DFT results

Calculations on the gas-phase dissociation W(NtBu)⁻ → W⁻ + NtBu with ωB97M-V//ωB97X-D3(BJ) (remark: not checked against measurements) yield a reaction energy for dissociation at 0 K of 4.88 eV.
Calculations on the gas-phase dissociation ZrCl4(py)⁺ → ZrCl4 + pyridine⁺ (py: pyridine) with ωB97M-V//ωB97X-D3(BJ) (remark: not checked against measurements) yield a reaction energy for dissociation at 0 K of 0.57 eV.
Calculations on the gas-phase dissociation Fe(CO)3(NMe3)⁺ → Fe(CO)3 + NMe3⁺ with ωB97M-V//ωB97X-D3(BJ) (remark: not checked against measurements; a ground state's spin is unsure) yield a reaction energy for dissociation at 0 K of 3.14 eV.
Calculations on the gas-phase dissociation AlMe2(nBu)⁻ → AlMe(nBu)⁻ + CH3 with ωB97M-V//ωB97X-D3(BJ) (remark: not checked against measurements; the ion is at best metastable) yield a reaction energy for dissociation at 0 K of 2.51 eV.
With ωB97M-V//ωB97X-D3(BJ), we obtain for the gas-phase dissociation Ag(CNMe)⁺ → Ag⁺ + CNMe (CNMe: methyl isocyanide) (remark: not checked against measurements) a reaction energy for dissociation at 0 K of 2.26 eV.
With ωB97M-V//ωB97X-D3(BJ), we obtain for the gas-phase dissociation GaMe(iBu)⁻ → Ga(iBu) + CH3⁻ (remark: not checked against measurements) a reaction energy for dissociation at 0 K of 2.47 eV.
With ωB97M-V//ωB97X-D3(BJ), we obtain for the gas-phase dissociation tBuI⁻ (in loosely held pieces) → CH3CICH3⁻ + CH3 (parent molecule: tert-butyl iodide) (remark: not checked against measurements) a reaction energy for dissociation at 0 K of 3.76 eV.
With ωB97M-V//ωB97X-D3(BJ), we obtain for the gas-phase dissociation Ru(CO)3(thf)⁺ → Ru(CO)3 + THF⁺ (thf: tetrahydrofuran) (remark: not checked against measurements) a reaction energy for dissociation at 0 K of 4.12 eV.
Calculations on C2HF3⁺ → CF2⁺ + CHF (gas phase) (parent molecule: trifluoroethylene) with ωB97M-V//ωB97X-D3(BJ) (remark: not checked against measurements) yield a reaction energy for dissociation at 0 K of 6.09 eV.
With ωB97M-V//ωB97X-D3(BJ), we obtain for Mo(C2H4)(CO)3⁻(g) → Mo(CO)3⁻(g) + C2H4(g) (remark: not checked against measurements) a reaction energy for dissociation at 0 K of 1.62 eV.
Calculations on the gas-phase dissociation nPr⁺ (rearranged) → CH3CH2CH⁺ (rearranged) + H (parent molecule: propyl radical) with ωB97M-V//ωB97X-D3(BJ) (remark: not checked against measurements) yield a reaction energy for dissociation at 0 K of 3.74 eV.
With ωB97M-V//ωB97X-D3(BJ), we obtain for H atom loss from gas-phase RuH2(CO)2⁻ to give RuH(CO)2⁻ (remark: not checked against measurements) a reaction energy for dissociation at 0 K of 2.78 eV.
Calculations on the splitting of Ni(C2H4)(CO)3⁺ in vacuum into neutral Ni(CO)3 and the C2H4 cation with ωB97M-V//ωB97X-D3(BJ) (remark: not checked against measurements; the double hybrid and the other functionals disagree) yield a reaction energy for dissociation at 0 K of 3.69 eV.
Calculations on the gas-phase dissociation nPrCHO⁺ → CH2CH2CHO + CH3⁺ (parent molecule: butanal) with ωB97M-V//ωB97X-D3(BJ) (remark: not checked against measurements) yield a reaction energy for dissociation at 0 K of 3.82 eV.
With ωB97M-V//ωB97X-D3(BJ), we obtain for the gas-phase dissociation YCl2(OiPr)⁻ → YCl2⁻ + OiPr (remark: not checked against measurements) a reaction energy for dissociation at 0 K of 4.55 eV.
With ωB97M-V//ωB97X-D3(BJ), we obtain for the reaction TeI3⁺(g) → TeI2⁺(g) + I(g) (remark: not checked against measurements) a reaction energy for dissociation at 0 K of 1.40 eV.
Calculations on the gas-phase dissociation Si2Br6⁺ → SiBr3⁺ + SiBr3 (parent molecule: hexabromodisilane) with ωB97M-V//ωB97X-D3(BJ) (remark: not checked against measurements) yield a reaction energy for dissociation at 0 K of 1.34 eV.
With ωB97M-V//ωB97X-D3(BJ), we obtain for the reaction AlH(OH2)⁺(g) → Al(OH2)⁺(g) + H(g) (remark: not checked against measurements) a reaction energy for dissociation at 0 K of 1.11 eV.
With ωB97M-V//ωB97X-D3(BJ), we obtain for the gas-phase dissociation HfEt(NMe2)⁺ (rearranged) → HfEt + NMe2⁺ (remark: not checked against measurements; a ground state's spin is unsure; the ion is taken intact, though it has a lower isomer) a reaction energy for dissociation at 0 K of 6.84 eV.
With ωB97M-V//ωB97X-D3(BJ), we obtain for the gas-phase dissociation MoMeF5⁺ (rearranged) → MoMeF4⁺ + F (remark: not checked against measurements; a ground state's spin is unsure) a reaction energy for dissociation at 0 K of 4.15 eV.
Calculations on the gas-phase dissociation HfF4(NH3)⁺ (in loosely held pieces) → HfF4 + NH3⁺ with ωB97M-V//ωB97X-D3(BJ) (remark: not checked against measurements) yield a reaction energy for dissociation at 0 K of 0.61 eV.
With ωB97M-V//ωB97X-D3(BJ), we obtain for the gas-phase dissociation Ru(CO)4(thf)⁺ → Ru(CO)4 + THF⁺ (thf: tetrahydrofuran) (remark: not checked against measurements) a reaction energy for dissociation at 0 K of 3.40 eV.
Calculations on the gas-phase dissociation Fe(CO)4(NH3)⁺ → Fe(CO)3(NH3)⁺ + CO with ωB97M-V//ωB97X-D3(BJ) (remark: not checked against measurements; far from the other functionals; the double hybrid and the other functionals disagree; a ground state's spin is unsure) yield a reaction energy for dissociation at 0 K of 0.61 eV.
With ωB97M-V//ωB97X-D3(BJ), we obtain for the reaction ScCl2I⁺(g) → ScClI(g) + Cl⁺(g) (remark: not checked against measurements) a reaction energy for dissociation at 0 K of 8.32 eV.